Relaxed structures from a DFT study of Bi on P's site at the P core of the 30° Shockley partial in InP (F-43m)

They can include metastable forms and reference structures, such as a clean host or a free molecule. Learned potentials proposed many of the starting structures, and made any amorphous part.

The defect in the dipole's cell (BiIn288P287, charge -2), relaxed in r2SCAN:
576
Lattice="22.3452 -20.4671 0.9988 21.172 20.4671 -0.9253 0 0 16.707" pbc="T T T"
P 13.01 9.792 -0.4
In 27.557 7.23 -0.255
P 27.524 9.783 -0.256
In 15.437 10.633 -0.27
In 29.918 10.669 -0.344
P 17.904 6.386 -0.226
P 25.151 6.378 -0.194
In 20.318 7.228 -0.19
P 20.292 9.784 -0.204
In 22.705 10.633 -0.2
P 15.467 13.195 -0.244
P 22.707 13.187 -0.159
In 17.892 14.043 -0.165
In 25.117 14.041 -0.198
In 25.223 3.824 -0.134
P 17.961 16.6 -0.069
P 25.146 16.589 -0.112
In 22.938 0.418 0.025
In 20.387 17.468 -0.044
P 13.344 -0.435 0.076
In 13.47 -2.982 0.246
In 27.994 -2.979 0.236
P 30.529 -7.227 0.395
In 11.155 -6.436 0.424
P 11.119 -3.915 0.396
P 32.973 -3.739 0.369
In 32.948 -6.319 0.486
P 8.744 -7.263 0.618
In 6.382 -3.018 0.725
In 35.414 -2.927 0.854
P 6.486 -0.477 0.878
In 4.149 0.437 0.967
P 42.936 -0.442 1.129
In 40.552 0.426 1.185
P 4.368 2.995 1.227
In 6.792 3.861 1.18
P 35.614 -0.396 1.29
P 6.915 6.421 1.41
In 35.923 3.886 1.523
P 35.972 6.436 1.558
In 9.371 7.195 1.62
P 9.82 -0.645 1.714
P 11.947 2.919 1.732
P 33.518 3.127 1.691
In 31.15 7.299 1.701
P 31.132 9.842 1.728
In 11.797 10.677 1.667
In 14.335 3.812 1.833
P 14.259 6.383 1.771
P 28.767 6.391 1.828
P 16.663 9.791 1.827
In 26.317 10.63 1.84
In 28.828 3.832 1.888
P 21.53 6.376 1.905
In 16.677 7.23 1.852
In 23.94 7.225 1.894
P 23.908 9.779 1.886
In 19.082 10.638 1.883
P 19.1 13.196 1.924
P 26.308 13.179 1.88
In 21.517 14.052 1.939
P 31.26 -0.455 1.975
P 19.189 2.976 1.954
P 26.431 2.972 1.958
In 21.598 3.82 1.97
P 21.577 16.609 2.036
In 23.998 17.478 2.001
P 16.896 -0.42 2.137
P 24.177 -0.44 2.107
In 19.302 0.422 2.111
In 26.575 0.418 2.07
In 12.049 0.363 2.16
P 19.521 -17.481 2.306
In 21.931 -16.62 2.265
P 22.006 -14.06 2.343
P 19.583 -7.236 2.349
In 21.993 -6.391 2.338
P 21.927 -3.836 2.257
In 17.06 -2.971 2.275
In 24.338 -2.991 2.269
In 33.502 0.662 2.333
In 17.201 -13.189 2.399
In 24.426 -13.212 2.352
P 24.447 -10.65 2.378
P 17.203 -10.636 2.419
In 19.61 -9.79 2.375
In 26.869 -9.807 2.428
P 26.856 -7.246 2.389
In 14.731 -6.373 2.422
P 14.663 -3.82 2.36
P 29.231 -3.839 2.357
In 31.65 -2.951 2.394
In 12.365 -9.772 2.541
In 29.279 -6.397 2.464
In 9.939 -3.007 2.502
P 31.731 -10.686 2.569
P 12.329 -7.22 2.55
P 34.163 -7.213 2.602
In 7.537 -6.421 2.721
In 36.599 -6.396 2.832
P 7.547 -3.889 2.806
P 36.656 -3.837 2.925
In 39.105 -3.009 3.026
In 7.841 0.141 2.998
P 3.009 -0.427 3.093
In 0.614 0.431 3.163
P 39.36 -0.46 3.254
In 36.972 0.371 3.361
Bi 8.154 2.92 3.48
P 37.094 2.955 3.573
In 34.772 7.285 3.653
In 10.832 3.809 3.82
In 32.379 3.992 3.805
P 10.633 6.378 3.75
P 32.346 6.519 3.793
In 13.04 7.259 3.84
P 13.027 9.826 3.778
In 29.929 10.663 3.832
In 27.56 7.24 3.918
P 27.527 9.792 3.921
In 15.451 10.657 3.906
P 15.466 13.218 3.933
P 15.543 2.975 3.98
P 30.037 2.969 3.962
In 17.96 3.818 4.03
In 25.22 3.824 4.037
P 17.896 6.377 3.955
P 25.156 6.379 3.98
In 20.312 7.223 3.989
P 20.289 9.78 3.974
In 22.703 10.63 3.978
P 22.709 13.186 4.021
In 25.121 14.037 3.984
In 17.893 14.052 4.015
In 30.121 0.39 4.102
P 22.82 2.971 4.063
P 17.951 16.608 4.12
P 25.155 16.59 4.081
In 20.377 17.472 4.134
P 27.733 -0.451 4.193
P 20.566 -0.434 4.182
In 15.646 0.422 4.218
In 22.961 0.418 4.178
P 23.133 -17.474 4.347
In 20.704 -2.986 4.331
P 13.225 -0.428 4.341
In 18.312 -16.629 4.402
In 25.565 -16.62 4.356
P 25.632 -14.058 4.446
In 20.801 -13.21 4.436
P 23.21 -7.244 4.432
In 18.367 -6.387 4.432
P 18.303 -3.834 4.35
P 25.565 -3.846 4.375
In 27.983 -2.994 4.419
P 18.391 -14.066 4.472
In 28.06 -13.219 4.514
P 20.816 -10.65 4.46
P 28.093 -10.648 4.528
In 15.996 -9.788 4.512
In 23.231 -9.802 4.462
P 15.965 -7.238 4.488
In 25.628 -6.401 4.465
P 32.986 -3.728 4.544
In 13.454 -2.975 4.457
P 13.594 -10.639 4.593
In 30.522 -9.8 4.637
P 30.532 -7.223 4.572
In 11.118 -6.358 4.654
In 32.951 -6.312 4.662
P 11.052 -3.791 4.678
P 8.735 -7.26 4.8
In 6.402 -3.055 4.954
In 35.452 -2.971 5.024
In 33.586 0.655 5.13
P 6.632 -0.509 5.157
In 4.25 0.425 5.191
P 42.896 -0.436 5.299
In 40.503 0.427 5.378
P 35.827 -0.473 5.49
P 4.376 2.991 5.481
In 6.769 3.916 5.711
In 35.948 3.895 5.673
P 35.978 6.442 5.724
P 6.911 6.459 5.656
In 9.374 7.209 5.813
In 11.797 10.68 5.847
P 33.561 3.105 5.861
In 31.142 7.3 5.901
P 31.131 9.839 5.912
P 11.923 2.903 6.008
In 28.816 3.833 6.029
P 14.249 6.372 5.954
P 28.76 6.391 6
In 16.671 7.224 6.033
P 16.658 9.786 6.003
In 26.318 10.625 6.02
P 19.204 2.978 6.13
P 26.422 2.97 6.129
In 14.333 3.803 6.071
In 21.61 3.824 6.145
P 21.535 6.379 6.081
In 23.945 7.224 6.069
P 23.908 9.778 6.063
In 19.079 10.632 6.061
P 19.098 13.189 6.099
P 26.304 13.175 6.066
In 21.514 14.048 6.117
P 31.464 -0.382 6.179
P 21.567 16.604 6.209
In 23.981 17.477 6.185
P 16.98 -0.436 6.256
P 24.15 -0.445 6.286
In 19.366 0.425 6.257
In 26.538 0.417 6.265
In 21.922 -16.62 6.439
P 21.924 -3.838 6.431
In 17.098 -2.988 6.435
In 24.334 -2.994 6.445
P 19.508 -17.48 6.481
P 22.003 -14.059 6.52
In 24.423 -13.206 6.536
In 19.611 -9.791 6.549
P 19.582 -7.236 6.522
In 21.991 -6.392 6.512
P 14.713 -3.861 6.504
P 29.257 -3.815 6.531
In 12.116 0.381 6.539
In 17.208 -13.187 6.569
P 17.204 -10.635 6.593
P 24.448 -10.644 6.555
In 26.871 -9.799 6.608
P 26.865 -7.236 6.566
In 14.758 -6.41 6.584
In 29.289 -6.379 6.64
In 31.679 -2.906 6.571
P 31.73 -10.677 6.75
In 12.38 -9.829 6.69
P 12.367 -7.29 6.675
P 34.161 -7.211 6.782
In 7.542 -6.458 6.92
In 9.932 -3.1 6.901
In 36.596 -6.399 7.022
P 7.536 -3.922 7.035
P 36.643 -3.842 7.131
In 39.082 -2.992 7.211
P 2.982 -0.429 7.246
In 0.595 0.433 7.313
In 7.664 0.426 7.333
P 39.297 -0.439 7.459
In 36.909 0.455 7.606
P 8.084 2.954 7.694
P 9.945 -0.631 7.757
P 37.091 3.01 7.76
In 34.768 7.262 7.829
P 10.579 6.321 7.929
In 10.566 3.735 7.989
In 32.361 3.9 7.952
P 32.355 6.451 7.959
In 13.002 7.212 8.02
P 13.006 9.79 7.954
In 29.919 10.644 8.018
P 29.996 2.998 8.128
P 17.908 6.392 8.132
In 27.557 7.223 8.099
P 27.522 9.775 8.1
In 15.434 10.63 8.083
P 15.463 13.192 8.11
In 30.172 0.452 8.209
P 15.596 2.975 8.171
P 22.825 2.971 8.243
In 17.997 3.838 8.211
In 25.227 3.823 8.218
P 25.151 6.377 8.159
In 20.323 7.233 8.166
P 20.293 9.788 8.152
In 22.707 10.635 8.156
P 22.707 13.189 8.2
In 17.887 14.041 8.188
In 25.118 14.044 8.167
P 27.778 -0.435 8.34
P 17.949 16.597 8.284
P 25.139 16.594 8.26
In 20.372 17.466 8.31
P 20.563 -0.433 8.37
In 15.87 0.431 8.366
In 22.957 0.418 8.366
P 23.095 -17.474 8.536
P 18.311 -3.838 8.531
P 25.572 -3.836 8.549
In 20.709 -2.985 8.509
P 13.537 -0.491 8.464
In 18.322 -16.616 8.584
In 25.513 -16.616 8.56
P 25.625 -14.052 8.63
In 20.799 -13.203 8.613
P 20.816 -10.644 8.637
In 23.231 -9.796 8.64
P 23.212 -7.237 8.608
In 18.369 -6.392 8.61
In 25.63 -6.394 8.64
In 13.553 -3.046 8.621
In 27.992 -2.98 8.588
P 18.389 -14.055 8.651
In 28.047 -13.184 8.739
P 28.083 -10.624 8.724
In 15.992 -9.802 8.689
P 15.969 -7.25 8.67
P 32.972 -3.737 8.724
P 13.589 -10.658 8.773
In 30.519 -9.796 8.819
P 30.527 -7.221 8.752
In 11.187 -6.567 8.813
In 32.948 -6.317 8.842
P 11.232 -4.058 8.826
P 8.749 -7.289 8.988
In 6.365 -2.993 9.131
In 35.413 -2.925 9.207
P 6.434 -0.445 9.366
In 4.092 0.449 9.396
P 42.912 -0.442 9.464
In 40.533 0.428 9.528
P 35.613 -0.393 9.638
P 4.402 2.997 9.635
In 6.872 3.792 9.771
P 6.921 6.369 9.817
In 35.92 3.884 9.873
P 35.969 6.433 9.911
P 9.997 -0.655 10.012
P 33.515 3.126 10.043
In 9.357 7.198 9.994
In 11.792 10.67 10.024
P 11.904 2.908 10.105
P 14.25 6.378 10.125
In 31.15 7.28 10.056
P 31.14 9.819 10.084
In 14.309 3.814 10.214
In 28.829 3.825 10.242
P 28.766 6.383 10.182
In 16.672 7.226 10.209
In 23.948 7.231 10.248
P 16.656 9.786 10.181
P 23.915 9.785 10.241
In 19.076 10.633 10.239
In 26.324 10.637 10.196
P 26.321 13.188 10.237
P 31.257 -0.454 10.33
P 19.215 2.98 10.314
P 26.432 2.969 10.311
In 21.617 3.83 10.324
P 21.539 6.384 10.259
P 19.09 13.19 10.279
In 21.506 14.045 10.296
In 26.574 0.416 10.424
P 21.551 16.599 10.39
In 23.964 17.471 10.366
P 17.014 -0.435 10.486
P 24.176 -0.438 10.462
In 12.273 0.381 10.485
In 19.391 0.429 10.464
In 21.905 -16.612 10.63
P 21.928 -3.834 10.61
In 17.122 -2.988 10.626
In 24.339 -2.988 10.62
P 19.501 -17.479 10.664
P 21.994 -14.053 10.7
In 24.413 -13.203 10.716
P 24.438 -10.642 10.736
In 19.607 -9.79 10.726
P 19.583 -7.235 10.703
P 26.849 -7.234 10.75
In 21.992 -6.389 10.69
P 14.744 -3.871 10.715
P 29.228 -3.836 10.712
In 31.648 -2.95 10.749
In 33.501 0.66 10.687
In 17.198 -13.191 10.751
P 17.201 -10.638 10.775
In 26.858 -9.792 10.801
In 14.771 -6.42 10.772
In 29.275 -6.393 10.821
In 10.001 -3.117 10.846
P 31.724 -10.687 10.926
In 12.393 -9.859 10.892
P 12.393 -7.327 10.902
P 34.159 -7.219 10.957
In 7.552 -6.414 11.087
In 36.593 -6.4 11.186
P 7.576 -3.872 11.168
P 36.649 -3.841 11.278
In 39.096 -3.01 11.38
In 7.888 0.325 11.404
P 2.901 -0.438 11.453
In 0.536 0.44 11.515
P 39.351 -0.461 11.603
In 36.966 0.372 11.714
P 8.168 2.882 11.802
P 37.08 2.956 11.931
In 34.777 7.268 12.019
P 10.589 6.303 12.094
P 13.007 9.787 12.13
In 10.617 3.706 12.154
In 32.379 3.987 12.161
P 32.347 6.513 12.151
In 13 7.21 12.195
In 29.932 10.655 12.183
P 15.56 2.976 12.327
P 30.036 2.968 12.318
P 17.903 6.384 12.307
P 25.159 6.381 12.334
In 20.319 7.228 12.342
In 27.562 7.239 12.272
P 20.293 9.785 12.327
P 27.53 9.789 12.274
In 15.431 10.636 12.26
In 22.707 10.636 12.332
P 15.453 13.2 12.287
In 25.127 14.052 12.338
P 22.829 2.972 12.42
In 17.971 3.827 12.38
In 25.227 3.825 12.393
P 22.715 13.191 12.372
In 17.879 14.042 12.37
P 25.169 16.602 12.419
In 15.761 0.424 12.535
In 22.974 0.42 12.544
In 30.119 0.389 12.459
P 17.936 16.599 12.474
In 20.359 17.466 12.49
P 13.392 -0.452 12.616
P 20.583 -0.433 12.565
P 27.73 -0.449 12.551
P 23.111 -17.47 12.704
In 25.543 -16.615 12.722
P 18.32 -3.837 12.725
P 25.559 -3.835 12.733
In 20.718 -2.985 12.695
In 18.294 -16.624 12.759
P 18.38 -14.062 12.83
P 25.623 -14.052 12.802
In 20.788 -13.202 12.792
P 20.806 -10.642 12.818
In 23.219 -9.793 12.818
P 23.203 -7.235 12.79
In 18.376 -6.389 12.795
In 25.619 -6.388 12.822
In 13.505 -3.006 12.775
In 27.98 -2.991 12.775
In 28.061 -13.229 12.895
P 28.089 -10.656 12.888
In 16 -9.794 12.876
P 15.977 -7.245 12.863
P 30.529 -7.225 12.927
P 32.984 -3.731 12.899
P 13.604 -10.66 12.973
In 30.516 -9.802 12.996
In 11.167 -6.445 12.967
In 32.949 -6.316 13.017
P 11.145 -3.914 12.959
P 8.756 -7.272 13.148
In 6.402 -2.961 13.284
In 35.451 -2.973 13.38
P 6.542 -0.424 13.467
In 4.177 0.426 13.509
In 33.588 0.653 13.486
P 42.859 -0.441 13.662
In 40.476 0.426 13.736
P 35.829 -0.475 13.848
P 4.423 2.983 13.788
In 6.905 3.742 13.863
In 35.945 3.896 14.038
P 6.933 6.336 13.972
P 35.977 6.443 14.097
P 9.805 -0.592 14.163
P 33.559 3.103 14.22
In 9.361 7.185 14.154
In 11.792 10.666 14.199
P 11.893 2.904 14.295
P 14.248 6.374 14.301
In 31.144 7.303 14.257
P 31.134 9.841 14.267
In 14.292 3.806 14.388
In 28.818 3.835 14.385
P 21.538 6.38 14.435
P 28.762 6.392 14.355
In 16.668 7.224 14.383
In 23.947 7.228 14.422
P 16.656 9.786 14.355
P 23.913 9.782 14.416
In 19.077 10.631 14.413
In 26.322 10.635 14.371
P 26.318 13.184 14.411
P 31.464 -0.382 14.533
P 19.209 2.978 14.478
P 26.423 2.972 14.487
In 21.613 3.825 14.497
P 19.096 13.188 14.45
In 21.512 14.046 14.466
In 23.982 17.474 14.521
P 16.965 -0.43 14.643
In 19.354 0.426 14.632
In 26.537 0.419 14.626
P 21.566 16.602 14.556
P 24.149 -0.441 14.658
In 12.064 0.341 14.676
P 19.49 -17.48 14.833
In 21.898 -16.613 14.788
P 21.923 -3.835 14.801
In 17.09 -2.981 14.797
In 24.332 -2.99 14.808
P 21.992 -14.053 14.872
In 17.204 -13.184 14.933
In 24.41 -13.197 14.884
P 24.441 -10.636 14.906
In 19.608 -9.786 14.913
P 19.579 -7.232 14.892
P 26.861 -7.225 14.916
In 14.753 -6.391 14.946
In 21.988 -6.389 14.875
P 14.704 -3.841 14.878
P 29.256 -3.814 14.885
In 31.678 -2.906 14.925
P 17.201 -10.631 14.963
In 26.863 -9.785 14.954
P 12.369 -7.284 15.048
In 29.289 -6.378 14.994
In 9.939 -2.95 15.047
P 31.726 -10.697 15.098
In 12.382 -9.821 15.06
P 34.158 -7.222 15.134
In 7.552 -6.419 15.249
P 7.566 -3.89 15.33
In 36.592 -6.405 15.376
P 36.641 -3.847 15.487
In 39.081 -2.995 15.569
P 2.946 -0.433 15.581
In 7.971 0.314 15.64
In 0.574 0.435 15.663
P 39.298 -0.443 15.829
P 8.143 2.903 15.95
In 36.91 0.452 15.967
P 37.092 3.007 16.12
In 34.763 7.284 16.198
In 10.59 3.727 16.322
In 32.363 3.907 16.309
P 10.592 6.318 16.269
P 32.355 6.459 16.317
In 13.008 7.214 16.371
P 15.579 2.974 16.483
P 29.999 3.002 16.484
In 17.98 3.828 16.547
In 30.175 0.455 16.563
P 22.819 2.971 16.6
P 20.538 -0.43 16.747
P 27.783 -0.434 16.696
In 15.718 0.42 16.704
P 23.101 -17.472 16.859
In 18.322 -16.617 16.944
In 25.524 -16.613 16.851
P 18.288 -3.826 16.904
P 25.575 -3.836 16.906
In 20.692 -2.983 16.874
P 18.392 -14.057 17.009
P 25.627 -14.05 16.963
In 20.8 -13.204 16.971
In 28.057 -13.197 17.021
P 20.819 -10.645 16.994
P 28.087 -10.633 17.044
In 23.232 -9.796 16.996
P 15.952 -7.228 17.042
P 23.215 -7.238 16.965
In 18.356 -6.381 16.976
In 25.632 -6.393 16.996
In 15.984 -9.782 17.054
P 13.58 -10.631 17.153
In 30.521 -9.803 17.165
